Computed values

r²SCAN gives Ag₃VS₄ (P4̄3m) a density ρ of 3.90 g/cm³, an energy above the convex hull of competing phases of 31 meV/atom and a cohesive energy Ec of 3.60 eV atom⁻¹.